{"formula": "amorphous GaZnO_x (Ga/Zn = 1/2)", "case": "O atom (neighbours Zn at 1.95 Å (which has 3 O), Zn at 1.99 Å (4 O), Ga at 2.06 Å (5 O), Zn at 2.11 Å (5 O); 2.63 Å from the defect) at an O vacancy (charge +2; the missing O was bonded to 4 Zn; nearest metals Zn at 2.2 Å, Zn at 2.6 Å, Zn at 2.8 Å, Ga at 3.1 Å and Zn at 3.3 Å)", "xc": "LAK with a full core hole on r²SCAN geometries", "remark": "such values missed their lab check; a learned potential made the glass; includes a lasting rearrangement of the glass", "ΔE_onset (O K-edge XAS, relative to the same atom without the defect) [eV]": -0.39, "O K-edge absorption centroid shift relative to the same atom without the defect [eV]": -0.25}
{"formula": "amorphous InGaO_x (In/Ga = 1/2)", "case": "O atom (neighbours Ga at 1.91 Å (which has 5 O), Ga at 1.93 Å (4 O), In at 2.21 Å (6 O), In at 2.35 Å (5 O); 2.06 Å from the defect) at an O vacancy (charge +2; the missing O was bonded to 1 In and 2 Ga; nearest metals In at 1.9 Å, Ga at 2.0 Å, Ga at 2.1 Å, In at 3.3 Å and In at 3.4 Å)", "xc": "r²SCAN with a full core hole", "remark": "such values missed their lab check; a learned potential made the glass; includes a lasting rearrangement of the glass", "ΔE_onset (O K-edge XAS, relative to the same atom without the defect) [eV]": 0.13, "O K-edge absorption centroid shift relative to the same atom without the defect [eV]": -0.91}
{"formula": "amorphous InGaZnO4 of low density (4.75 g/cm³)", "case": "O atom (of a hydroxyl; neighbours In at 2.13 Å (which has 5 O), In at 2.14 Å (6 O); H at 0.965 Å; 0.96 Å from the defect) at interstitial H (charge +1; as a hydroxyl; nearest metals In at 2.6 Å, In at 2.7 Å, Zn at 3.0 Å, Zn at 3.6 Å and Zn at 3.8 Å)", "xc": "r²SCAN with half a core hole", "remark": "such values missed their lab check; a learned potential made the glass", "ΔE_onset (O K-edge XAS, relative to the same atom without the defect) [eV]": 1.94, "O K-edge absorption centroid shift relative to the same atom without the defect [eV]": 1.41}
{"formula": "amorphous InZnO_x (In/Zn = 1/1)", "case": "O atom (neighbours Zn at 1.89 Å (which has 3 O), Zn at 1.99 Å (4 O), Zn at 2.10 Å (6 O), In at 2.19 Å (6 O); 2.65 Å from the defect) at an O vacancy (charge 0; the missing O was bonded to 1 In and 3 Zn; nearest metals In at 1.9 Å, Zn at 2.0 Å, Zn at 2.3 Å, Zn at 2.4 Å and In at 2.9 Å)", "xc": "r²SCAN with a full core hole", "remark": "such values missed their lab check; a learned potential made the glass; it may ionize in a larger cell", "ΔE_onset (O K-edge XAS, relative to the same atom without the defect) [eV]": -0.25, "O K-edge absorption centroid shift relative to the same atom without the defect [eV]": 0.05}
{"formula": "amorphous In-Ga-Zn oxide (In:Ga:Zn = 2:3:1)", "case": "O atom (neighbours Ga at 1.90 Å (which has 3 O), In at 2.15 Å (6 O), In at 2.20 Å (5 O); 3.25 Å from the defect) at an O vacancy (charge 0; the missing O was bonded to 2 Ga and 1 Zn; nearest metals Ga at 1.6 Å, Ga at 1.7 Å, Zn at 2.7 Å, Ga at 3.4 Å and Zn at 3.5 Å)", "xc": "r²SCAN with a full core hole", "remark": "such values missed their lab check; a learned potential made the glass", "ΔE_onset (O K-edge XAS, relative to the same atom without the defect) [eV]": -0.29, "O K-edge absorption centroid shift relative to the same atom without the defect [eV]": 0.06}
{"formula": "amorphous GaZnO_x (Ga/Zn = 1/5)", "case": "O atom (of a hydroxyl; neighbours Zn at 1.92 Å (which has 4 O), Zn at 2.08 Å (5 O), Zn at 2.09 Å (4 O); H at 1.003 Å; 1.0 Å from the defect) at interstitial H (charge +1; as a hydroxyl; nearest metals Zn at 2.5 Å, Zn at 2.6 Å, Zn at 2.6 Å, Zn at 2.7 Å and Zn at 2.7 Å)", "xc": "r²SCAN with a full core hole", "remark": "such values missed their lab check; a learned potential made the glass; includes a lasting rearrangement of the glass", "ΔE_onset (O K-edge XAS, relative to the same atom without the defect) [eV]": 1.70, "O K-edge absorption centroid shift relative to the same atom without the defect [eV]": 0.90}
{"formula": "amorphous In-Ga-Zn-O (In:Ga:Zn = 1:3:6)", "case": "O atom (neighbours Ga at 1.87 Å (which has 4 O), Zn at 1.99 Å (4 O), Zn at 2.02 Å (4 O), Zn at 2.26 Å (3 O); 3.45 Å from the defect) at an O vacancy (charge 0; the missing O was bonded to 4 Zn; nearest metals Zn at 1.6 Å, Zn at 1.8 Å, Zn at 1.8 Å, Zn at 2.9 Å and Zn at 3.1 Å)", "xc": "r²SCAN with a full core hole", "remark": "such values missed their lab check; a learned potential made the glass", "ΔE_onset (O K-edge XAS, relative to the same atom without the defect) [eV]": -0.32, "O K-edge absorption centroid shift relative to the same atom without the defect [eV]": -0.10}
{"formula": "amorphous InZnO_x (In/Zn = 2/1)", "case": "O atom (neighbours Zn at 2.06 Å (which has 4 O), In at 2.17 Å (5 O), In at 2.18 Å (6 O), In at 2.18 Å (5 O); 3.25 Å from the defect) at an O vacancy (charge 0; the missing O was bonded to 3 In and 1 Zn; nearest metals In at 1.6 Å, Zn at 1.8 Å, In at 2.0 Å, In at 2.9 Å and In at 3.7 Å)", "xc": "LAK with a full core hole on r²SCAN geometries", "remark": "such values missed their lab check; a learned potential made the glass; includes a lasting rearrangement of the glass", "ΔE_onset (O K-edge XAS, relative to the same atom without the defect) [eV]": -0.32, "O K-edge absorption centroid shift relative to the same atom without the defect [eV]": -0.12}
{"formula": "amorphous In-Ga-Zn oxide (In:Ga:Zn = 1:3:2)", "case": "O atom (neighbours Ga at 1.93 Å (which has 4 O), Ga at 1.93 Å (4 O), Zn at 1.99 Å (4 O), Zn at 2.16 Å (4 O); 1.76 Å from the defect) at an O vacancy (charge +2; the missing O was bonded to 1 In, 1 Ga and 2 Zn; nearest metals Ga at 2.0 Å, Zn at 2.1 Å, Zn at 2.5 Å, In at 2.7 Å and Ga at 3.5 Å)", "xc": "LAK with a full core hole on r²SCAN geometries", "remark": "such values missed their lab check; a learned potential made the glass; includes a lasting rearrangement of the glass", "ΔE_onset (O K-edge XAS, relative to the same atom without the defect) [eV]": 0.39, "O K-edge absorption centroid shift relative to the same atom without the defect [eV]": -0.14}
{"formula": "amorphous InGaO_x (In/Ga = 1/5)", "case": "O atom (of a hydroxyl; neighbours Ga at 1.86 Å (which has 5 O), In at 2.26 Å (6 O); H at 0.982 Å; 0.98 Å from the defect) at interstitial H (charge +1; as a hydroxyl; nearest metals Ga at 2.3 Å, Ga at 2.5 Å, Ga at 2.7 Å, In at 2.9 Å and In at 3.1 Å)", "xc": "r²SCAN with a full core hole", "remark": "such values missed their lab check; a learned potential made the glass", "ΔE_onset (O K-edge XAS, relative to the same atom without the defect) [eV]": 1.14, "O K-edge absorption centroid shift relative to the same atom without the defect [eV]": 0.96}
{"formula": "amorphous Ga-Zn oxide (Ga:Zn = 1:1)", "case": "O atom (of a hydroxyl; neighbours Ga at 1.93 Å (which has 5 O), Zn at 2.02 Å (5 O), Zn at 2.14 Å (4 O); H at 0.983 Å; 0.98 Å from the defect) at interstitial H (charge +1; as a hydroxyl; nearest metals Zn at 2.3 Å, Ga at 2.6 Å, Ga at 2.6 Å, Zn at 2.6 Å and Zn at 2.7 Å)", "xc": "r²SCAN with a full core hole", "remark": "such values missed their lab check; a learned potential made the glass", "ΔE_onset (O K-edge XAS, relative to the same atom without the defect) [eV]": 1.73, "O K-edge absorption centroid shift relative to the same atom without the defect [eV]": 1.00}
{"formula": "amorphous In-Ga-Zn-O (In:Ga:Zn = 10:1:1)", "case": "O atom (neighbours Ga at 1.88 Å (which has 4 O), In at 2.10 Å (6 O), In at 2.25 Å (5 O), Zn at 2.44 Å (5 O); 3.33 Å from the defect) at an O vacancy (charge +2; the missing O was bonded to 3 In and 1 Ga; nearest metals Ga at 2.0 Å, In at 2.3 Å, In at 2.4 Å, In at 2.9 Å and In at 3.5 Å)", "xc": "r²SCAN with half a core hole", "remark": "such values missed their lab check; a learned potential made the glass; includes a lasting rearrangement of the glass", "ΔE_onset (O K-edge XAS, relative to the same atom without the defect) [eV]": -0.88, "O K-edge absorption centroid shift relative to the same atom without the defect [eV]": -0.53}
{"formula": "amorphous In-Ga oxide (In:Ga = 2:1)", "case": "O atom (of a hydroxyl; neighbours Ga at 1.92 Å (which has 4 O), Ga at 2.17 Å (5 O), In at 2.37 Å (6 O); H at 0.994 Å; 0.99 Å from the defect) at interstitial H (charge +1; as a hydroxyl; nearest metals Ga at 2.2 Å, Ga at 2.5 Å, In at 2.7 Å, In at 2.8 Å and Ga at 2.8 Å)", "xc": "LAK with a full core hole on r²SCAN geometries", "remark": "such values missed their lab check; a learned potential made the glass", "ΔE_onset (O K-edge XAS, relative to the same atom without the defect) [eV]": 1.80, "O K-edge absorption centroid shift relative to the same atom without the defect [eV]": 0.80}
{"formula": "amorphous In-Ga-Zn-O (In:Ga:Zn = 1:2:1)", "case": "O atom (neighbours Ga at 1.85 Å (which has 4 O), Ga at 2.08 Å (5 O), In at 2.12 Å (5 O); 2.16 Å from the defect) at an O vacancy (charge +2; the missing O was bonded to 1 In and 3 Ga; nearest metals In at 2.0 Å, Ga at 2.3 Å, Ga at 2.3 Å, Ga at 2.6 Å and Ga at 3.4 Å)", "xc": "r²SCAN with half a core hole", "remark": "such values missed their lab check; a learned potential made the glass; includes a lasting rearrangement of the glass", "ΔE_onset (O K-edge XAS, relative to the same atom without the defect) [eV]": -0.59, "O K-edge absorption centroid shift relative to the same atom without the defect [eV]": -0.47}
{"formula": "amorphous InZnO_x (In/Zn = 5/1)", "case": "O atom (neighbours Zn at 1.89 Å (which has 4 O), In at 2.07 Å (5 O), In at 2.14 Å (5 O), In at 2.34 Å (4 O); 2.79 Å from the defect) at an O vacancy (charge 0; the missing O was bonded to 3 In; nearest metals In at 1.5 Å, In at 1.9 Å, In at 2.7 Å, In at 2.8 Å and Zn at 2.9 Å)", "xc": "r²SCAN with half a core hole", "remark": "such values missed their lab check; a learned potential made the glass", "ΔE_onset (O K-edge XAS, relative to the same atom without the defect) [eV]": -0.39, "O K-edge absorption centroid shift relative to the same atom without the defect [eV]": -0.09}